Calculated properties

## Ba4CaSn11O16 (Pm)
r2SCANh results
E_f: -1.9 eV atom⁻¹

## Sc3Rh4Cu (P4/mmm)
r2SCAN meta-GGA results
shear modulus G: 60 GPa
E-modulus: 161 GPa

## orthorhombic perovskite potassium niobate
r2SCAN meta-GGA results
crystallographic density D_x: 4.59 g/cm^3
ΔE vs. competing phases: -65 meV atom⁻¹
atomization energy per atom: 5.94 eV atom⁻¹
experiment: density 4.62 g/cm³ (distorted perovskite)

## tetragonal KAu2Bi4 (P42/mnm), (100) slab
r2SCAN+rVV10 results
surface energy per unit area: 0.4 J/m2

## CaFe2B6 (Immm)
r2SCAN meta-GGA results
B_0: 203 GPa

## orthorhombic HfRhGe (Pnma), (201) slab
r2SCAN meta-GGA results
surface energy per unit area: 2.0 J/m2

## tetragonal Sr16IrV7O32 (P4/mmm)
r2SCAN+U results
E_f: -2.9 eV atom⁻¹

## orthorhombic CaNi5Si3 (Pnma)
r2SCAN meta-GGA results
shear modulus G: 67 GPa
E-modulus: 175 GPa

## triclinic Al3BN4 (P1), no spin
r2SCAN meta-GGA results
crystallographic density D_x: 3.16 g/cm^3
atomization energy per atom: 5.88 eV atom⁻¹

## trigonal Ti3O (P-31c), (11-22) slab
r2SCAN meta-GGA results
E_vac − E_F: 3.8 eV

## Ba6ThO8 (Fm-3m)
HSE06 hybrid DFT results
calculated smallest direct gap: 4.09 eV

## YF2 (I4/mmm)
r2SCAN meta-GGA results
remark: the magnetic order is undecided
magnetic moment per atom: 0.3 μ_B/atom

## spinel ZnGa2O4 (Fd-3m)
r2SCAN+rVV10 results
energy separation to the next conduction band at the CBM: 3.58 eV
minimum energy spacing between the highest and second-highest valence bands near the band edge: 0.00 eV
minimum eigenvalue of the hole effective-mass tensor: 2.05 m_e
highest hole effective mass in any crystal direction: 2.05 m_e
energy separation between the VBM and the opposite-spin valence band edge: 0.00 eV
energy separation between the highest and second-highest valence bands at the VBM k-point: 0.37 eV

## monoclinic Cu2SiTe3 (Cc)
r2SCAN meta-GGA results
magnetic moment per atom: 0.0 μ_B/atom

## tetragonal TiTa2B2 (P4/mbm), (301) slab
r2SCAN meta-GGA results
surface energy per unit area: 3.3 J/m2

## orthorhombic Ni4GaGe (Cmcm)
r2SCAN meta-GGA results
B_0: 181 GPa